Y4Zr3O12 (space group P-1, triclinic) by DFT (r2SCAN) → calculated density 5.41 g/cm³, energy above the convex hull of competing phases -13 meV/atom, cohesive energy 7.40 eV/atom
Y2SnSe (space group I41/amd, tetragonal) by DFT (r2SCAN) → calculated density 5.70 g/cm³, energy above the convex hull of competing phases -4 meV/atom, cohesive energy 4.99 eV/atom, DOS at E_F 0.16 per eV per atom
TlAgTe (space group Pnma) by DFT (r2SCAN) → calculated density 8.55 g/cm³, energy above the convex hull of competing phases -12 meV/atom, cohesive energy 2.67 eV/atom
La3BiO (space group Pm-3m, cubic) by r²SCAN+rVV10 → calculated density 8.27 g/cm³, energy above the convex hull of competing phases 101 meV/atom, cohesive energy 5.31 eV/atom, DOS at E_F 1.01 per eV per atom
Cu2GaTe3 (space group Imm2) by r²SCAN+rVV10 → calculated density 6.16 g/cm³, energy above the convex hull of competing phases -2 meV/atom, cohesive energy 3.37 eV/atom, DOS at E_F 0.42 per eV per atom
CoPt3Si8 (space group Pm-3m, cubic) by DFT-LDA → calculated density 8.16 g/cm³, DOS at E_F 0.18 per eV per atom
Pt3GaB (space group R32, rhombohedral) by DFT (r2SCAN) → calculated density 15.08 g/cm³, energy above the convex hull of competing phases 10 meV/atom, cohesive energy 5.66 eV/atom, DOS at E_F 0.23 per eV per atom
V3Si2O8 (space group Cmce, orthorhombic) by r²SCAN+rVV10 → calculated density 4.34 g/cm³, energy above the convex hull of competing phases 9 meV/atom, cohesive energy 6.44 eV/atom
VNi5Pt6 (space group Cmmm) by DFT (r2SCAN) → calculated density 15.85 g/cm³, energy above the convex hull of competing phases -10 meV/atom, cohesive energy 5.43 eV/atom, DOS at E_F 0.84 per eV per atom
Al4SnO7 (space group C2/c, monoclinic) by r²SCAN+rVV10 → calculated density 3.62 g/cm³, energy above the convex hull of competing phases 153 meV/atom, cohesive energy 6.10 eV/atom
4H-BaRhO3 (space group P63/mmc) by DFT (r2SCAN) → calculated density 6.95 g/cm³, energy above the convex hull of competing phases 15 meV/atom, cohesive energy 5.05 eV/atom, DOS at E_F 0.49 per eV per atom
Mg4Mo2O9 (space group P-3c1, trigonal), spin-restricted by r²SCAN+U → calculated density 4.58 g/cm³
LiTa5Ru6 (space group Immm) by DFT (r2SCAN) → calculated density 13.84 g/cm³, energy above the convex hull of competing phases -32 meV/atom, cohesive energy 7.02 eV/atom, DOS at E_F 0.50 per eV per atom
ThCu4Ag (space group F-43m) by DFT (r2SCAN) → calculated density 10.47 g/cm³, energy above the convex hull of competing phases -20 meV/atom, cohesive energy 4.23 eV/atom, DOS at E_F 0.51 per eV per atom
Al7Ta16AsO48 (space group Fmmm, orthorhombic), spin-restricted by DFT (r2SCAN) → calculated density 8.34 g/cm³, cohesive energy 7.02 eV/atom
Ge3Te2Se (space group P-3m1, trigonal) by DFT (r2SCAN) → calculated density 6.12 g/cm³, energy above the convex hull of competing phases 87 meV/atom, cohesive energy 3.15 eV/atom